According to PET-OMat-S (machine-learned potential), tetragonal TaFe2Pt in #123 has a shear modulus (Hill average) of 85.31 GPa, a Young's modulus (Hill average) of 196.4 GPa, an elastic constant C11 of 168.4 GPa, an elastic constant C12 of 99.11 GPa, an elastic constant C13 of 53.46 GPa and an elastic constant C33 of 123.0 GPa.

At the DFT (LDA) level, tetragonal ZrTaV2Ge2 in #99 (remark: doubtful: it includes the strain energy of another functional's geometry) shows a formation energy of -0.56 eV/atom.

At the TASK level, a 2D slab of NbS2H (2L, θ = 180°, S atop Nb) shows a calculated band gap of 2.49 eV.

According to PBEsol+DMFT, Zn2VSe2S2 in C2 (1 + 1 superlattice) has a largest lasting moment of a d shell in the paramagnet of 1.153 μB, a largest instantaneous moment of a d shell of 1.984 μB and a mass enhancement of the quasiparticles of 2.228.

According to DFT-PBEsol, monoclinic Fe3Co3Ni2 in #10 (superlattice, 1/1 stacking) has a density of 8.962 g/cm³, a mean distance to the nearest neighbour of 2.454 Å, a lattice constant a of 4.286 Å, a lattice constant b of 2.471 Å, a lattice constant c of 8.207 Å and a β of the conventional cell of 100.2 °.

According to DFT-PBEsol, tetragonal Cr4AsP in #123 (superlattice, 1/1 stacking) (remark: not the ground state) has a formation energy of 0.12 eV/atom.

At the PET-OMat-S (machine-learned potential) level, LaCuZn2Ge in Imm2 shows a volume of 19.1 Å³/atom.

According to DFT-HSE06, hexagonal FrZnAs in #187 has a formation energy of -0.45 eV/atom.

At the DFT-HSE06 level, tetragonal Ta2WAl in #123 (remark: doubtful: it includes the strain energy of another functional's geometry) shows a formation energy of -0.18 eV/atom.

According to DFT-PBEsol, tetragonal HfNiAuSi2 in #119 has a volume of 14.9 Å³/atom.

At the r2SCAN-L level, orthorhombic Ca4Pt4AlCd in #47 (superlattice, 1/1 stacking) shows a calculated band gap of 0.00 eV.

According to HISS, orthorhombic LaCuHgAu in #38 (superlattice, 1/1 stacking) has a volume of 23.0 Å³/atom.